Calculated properties

1. Si(100)-(2×1) with two H per dimer, one on each dimer atom, reaction Si-H* + SiCl4 → Si-Cl* + SiHCl3, lateral cell area: 1.18 nm²: rev-vdW-DF2//r²SCAN+rVV10 (remark: r2SCAN+rVV10 missed its lab check on barriers) activation barrier (from the adsorbed state) 1.51 eV, transition-state energy (relative to the separated reactants) 1.22 eV
2. amorphous SiO2 with 4.1 OH per nm², reaction Hacac → acac* + H* (by O-H scission, opening one of the surface's Si-O bonds; Hacac = acetylacetone (enol)), 1.45 nm² cell: HSE06-D3(BJ)//r²SCAN+rVV10 (remark: r2SCAN+rVV10 missed its lab check on barriers; one patch of a glass that a learned potential made; the slab has a lower form) activation barrier (from the adsorbed state) 1.43 eV, transition-state energy (relative to the separated reactants) 0.25 eV
3. bare Si0.5Ge0.5(001)-2×1 surface, epitaxially strained to silicon (−2.0%), reaction BH3(g) → BH2* + H* (dissociative adsorption) at the two atoms of one dimer (bare Si and bare Si), 2.36 nm² slab cell: rev-vdW-DF2//r²SCAN+rVV10 (remark: r2SCAN+rVV10 missed its lab check on barriers; one random arrangement of the alloy) activation barrier (from the adsorbed state) 0.09 eV, transition-state energy (relative to the separated reactants) -1.76 eV, reverse barrier 0.04 eV
4. β-Si3N4(0001) slab capped with 6.0 NH2/nm² and 6.0 NH/nm², etch step (*N)2(*NH)Si(OH) + H2O(g) → (*N)2Si(OH)2···*NH2 (H2O adding across the Si-N back bond (to *NH), with a neighbouring group of the surface as the proton's relay), periodic slab with a lateral area of 1.50 nm²: HSE06-D3(BJ)//r²SCAN+rVV10 with a ωB97M-V cluster correction (remark: r2SCAN+rVV10 missed its lab check on barriers) activation barrier (from the adsorbed state) 2.19 eV, transition-state energy (relative to the separated reactants) 1.67 eV, reverse barrier 0.61 eV
5. hydroxylated α-Al2O3 substrate, (0001) face, bridging OH site density 15.3 nm⁻², reaction O-H* + (O)2Hf(NEtMe)2* → (O)3Hf(NEtMe)* + HNEtMe (later ligand exchange; following O-H* + Hf(NEtMe)4 → O-Hf(NEtMe)3* + HNEtMe and then O-H* + O-Hf(NEtMe)3* → (O)2Hf(NEtMe)2* + HNEtMe; the grafted Hf is bonded to two O and one OH of the surface), 1.37 nm² slab cell: rev-vdW-DF2//r²SCAN+rVV10 (remark: r2SCAN+rVV10 missed its lab check on barriers) activation barrier 0.05 eV, reverse barrier (from the adsorbed products) 0.93 eV, overall barrier (largest rise from any state to a later one, desorption included) 0.92 eV
6. OH-terminated amorphous HfO2 (6.7 OH/nm²), reaction O-H* + ZrCl4 → O-ZrCl3* + HCl (first ligand exchange), 1.19 nm² slab cell: HSE06-D3(BJ)//r²SCAN+rVV10 (remark: r2SCAN+rVV10 missed its lab check on barriers; one patch of a glass that a learned potential made; the saddle may be that of another motion) activation barrier (from the adsorbed state) 1.26 eV, transition-state energy (relative to the separated reactants) -1.68 eV, reverse barrier (from the adsorbed products) 0.01 eV, overall barrier (largest rise from any state to a later one, desorption included) 1.29 eV
7. clean (100) surface of TiN, reaction HexSH → C6H13S* + H* (by S-H scission, on the surface's metal atoms; HexSH = hexanethiol), lateral cell area: 1.16 nm²: r²SCAN+rVV10 (remark: this method missed its lab check on barriers; a structure isn't fully relaxed; crowded by its periodic images) activation barrier (from the adsorbed state) 0.57 eV, transition-state energy (relative to the separated reactants) -0.73 eV
8. amorphous phosphosilicate with a 1:8 phosphorus-to-silicon atom ratio (represented by Si32P4O74), reaction Si-O + H2O → Si-OH + H-O of one molecule with one Si-O bond, avg. over 3 typical bond sites: PBE0-D3(BJ) on r²SCAN+rVV10 geometries (remark: barely checked against measurements; the glass is a bond-switching model; probably about 0.2 eV too low, to judge by coupled cluster on molecules) activation barrier (from the molecule's lowest state beside the bond) 1.80 eV
9. amorphous phase of MgSiO3, reaction Si-O + NH3 → Si-NH2 + H-O of one molecule with one Si-O bond, at one 1.56 Å bond picked for a low transition state and for a low product, with the attacked Si bonded to 4 O, and the leaving O to 1 Si and 1 Mg at an angle of 135° to the bond: PBE0-D3(BJ) on r²SCAN+rVV10 geometries (remark: barely checked against measurements; a learned potential made the glass; other bonds change too; probably about 0.2 eV too low, to judge by coupled cluster on molecules; the search is unsure in glasses with a metal; includes the molecule's move from another atom, where it may react more easily; the attacked bond doesn't fully break; a higher saddle may lie on the way) activation barrier (from the molecule's lowest state beside the bond) 1.43 eV
10. Ge(110) surface with all other surface sites capped by H, reaction SiH2CH3* → SiH* + CH4(g) (elimination from an adsorbed fragment; the group's CH3 leaves with one of its own H atoms) at two bonded surface atoms (Ge-SiH2CH3 and Ge-H), 1.36 nm² slab cell: HSE06-D3(BJ)//r²SCAN+rVV10 (remark: not checked against measurements) activation barrier (from the start of the path) 2.81 eV, reverse barrier (from the adsorbed products) 1.15 eV